Mn4Nb2O9 (P-3c1); r²SCAN+U and HSE06; highest polar longitudinal frequency 752 cm-1
ErTaO4 (C2/c); DFT (r2SCAN); highest polar longitudinal frequency 835 cm-1
AuSbTe (C2/c); r²SCAN and r²SCAN+rVV10; highest polar longitudinal frequency 167 cm-1
Mg2In2Se5 (P-3m1); r²SCAN and r²SCAN+rVV10; highest polar longitudinal frequency 292 cm-1
AgIn2PSe2 (I-4m2); r²SCAN and r²SCAN+rVV10; highest polar longitudinal frequency 329 cm-1
cotunnite-type lead bromide (Pnma); r²SCAN and r²SCAN+rVV10; highest polar longitudinal frequency 151 cm-1
dicalcium magnesium disilicate (Ca2MgSi2O7) (P-421m); DFT (r2SCAN); highest polar longitudinal frequency 1095 cm-1
Ca2ZnFeSi4O12 (C2); r²SCAN+U and HSE06; highest polar longitudinal frequency 1130 cm-1
LiAlSi2O6·H2O (P1); DFT (r2SCAN); highest polar longitudinal frequency 3758 cm-1
Li2Si3O7 (Pbcm); DFT (r2SCAN); highest polar longitudinal frequency 1265 cm-1
CaAlSiH (P3m1); DFT (r2SCAN); highest polar longitudinal frequency 1376 cm-1
KErO2 (R-3m); DFT (r2SCAN); highest polar longitudinal frequency 529 cm-1
FePS (P21/c); DFT (r2SCAN); highest polar longitudinal frequency 508 cm-1
KNa2BO3 (Pmmn); DFT (r2SCAN); highest polar longitudinal frequency 1340 cm-1
SrTi2O5 (Cmcm); DFT (r2SCAN); highest polar longitudinal frequency 757 cm-1
Pb3ZrTi2O9 (Pmm2); DFT (r2SCAN); highest polar longitudinal frequency 822 cm-1
CsKNa2Li12Si4O16 (I4/m); DFT (r2SCAN); highest polar longitudinal frequency 1009 cm-1
barium titanate (BaTiO3) (P21/m); DFT (r2SCAN); highest polar longitudinal frequency 866 cm-1
CoPt3O6 (Cmmm); r²SCAN+U and PBEsol+U; highest polar longitudinal frequency 734 cm-1
copper(II) hexafluoroarsenate (Cu(AsF6)2) (P-1); r²SCAN+rVV10 and HSE06; highest polar longitudinal frequency 792 cm-1
BiIn2GaS6 (P21/m); r²SCAN and r²SCAN+rVV10; highest polar longitudinal frequency 414 cm-1
Cs3Al2F9 (P63/mmc); DFT (r2SCAN); highest polar longitudinal frequency 720 cm-1
olivine-type LiInSiO4; DFT (r2SCAN); highest polar longitudinal frequency 1070 cm-1
BaCu(SO4)2 (P-1); r²SCAN and HSE06; highest polar longitudinal frequency 1233 cm-1
Mn2CrTaO6 (R3); r²SCAN+U and HSE06; highest polar longitudinal frequency 800 cm-1
orthorhombic BaF2 (Pnma); DFT (r2SCAN); highest polar longitudinal frequency 377 cm-1 [experiment: BaF2 (Fm-3m): zone-centre LO phonon 326 cm⁻¹ (infrared absorption)]
Sr2Co(BO3)2 (C2/m); PBEsol+U; highest polar longitudinal frequency 1362 cm-1
YAgP2S6 (P-31c); r²SCAN and r²SCAN+rVV10; highest polar longitudinal frequency 601 cm-1
Li3Zn2SbO6 (C2/m); DFT (r2SCAN); highest polar longitudinal frequency 682 cm-1
RbScO2 (R-3m); DFT (r2SCAN); highest polar longitudinal frequency 601 cm-1
SrCa4P8 (C2/m); DFT (r2SCAN); highest polar longitudinal frequency 493 cm-1
SrCaAs2O7 (P-1); DFT (r2SCAN); highest polar longitudinal frequency 954 cm-1